First-principles data

HSE06 predicts that PuSi in Pnma, orthorhombic has a DOS within ~0.4 eV of EF of 0.323 states/eV per atom, a spin polarization P close to the Fermi level of 13.21 % and a largest atomic spin magnetic moment of 5.061 μB. r2SCAN gives LaNiAs in P6₃/mmc, hexagonal a formation energy from the elements of -1.20 eV per atom. r2SCAN predicts that CdZr3O in Cmcm (on the lattice of MgZr3O) has a ΘD (elastic) of 376.0 K. r2SCAN predicts that ZrScTi₂V₂Ru₂ in P4̄m2, tetragonal has a theoretical density of 6.738 g cm⁻³, a mean nearest-neighbor separation of 2.771 Å, a lattice parameter along the a axis of 4.540 Å, a c-axis lattice parameter of 6.407 Å and an average Sc-site bond length (8 nearest neighbors) of 2.781 Å. N12-SX predicts that C₂ClNO in P1̄, triclinic has a calculated Eg (direct) of 5.177 eV. r2SCAN predicts that Pt₃Mn₄ in R3, rhombohedral (at 20 gigapascals) (remark: not the ground state) has a magnetic moment of 2.27 μB/atom. SevenNet-0 (machine-learned potential) gives CdPbO₃ in R3̄, rhombohedral a polycrystalline shear modulus in the Voigt-Reuss-Hill approximation of 33.82 GPa, a polycrystalline Young's modulus (Hill) of 91.81 GPa, a C11 of 185.9 GPa, a C12 of 106.1 GPa, a C13 of 72.13 GPa and a C33 of 127.2 GPa. PBEsol predicts that Ru7Al in Fm-3m has an incompressibility of 301 GPa. HSE06 gives V2MoTiN4 in P-6m2 (remark: without LO-TO splitting) a top zone-centre optical mode of 625 1/cm. SevenNet-l3i5 (machine-learned potential) gives FeNi₄In₅ in P4/mmm, tetragonal a polycrystalline shear modulus in the Voigt-Reuss-Hill approximation of 20.16 GPa, a polycrystalline Young's modulus (Hill) of 57.33 GPa, a C11 of 128.9 GPa, a C12 of 113.6 GPa, a C13 of 119.7 GPa and a C33 of 142.5 GPa. BEEF-vdW gives Co₂NiAl in Fm3̄m, cubic ([111] axis strained uniaxially by +0.8%) a DOS within ~0.2 eV of EF of 0.805 states/eV per atom, a Fermi-surface average of vF of 2.609 10⁵ m/s, a spin polarization P close to the Fermi level of -40.61 %, a largest atomic spin magnetic moment of 1.134 μB, an E(ε) − E(0) of 0.718 meV per atom and a uniaxial stress σ (positive in tension) of 2.675 GPa. HSE06 gives CaMgPH in R3̄m, rhombohedral (biaxially strained by +2% in the (0001) plane, cell otherwise fixed) a calculated Eg (direct) of 3.150 eV, a harmonic mean of the directional hole effective masses of 0.434 mₑ, an E(ε) − E(0) of 6.358 meV per atom and a mean biaxial stress (tension positive) of 2.758 GPa.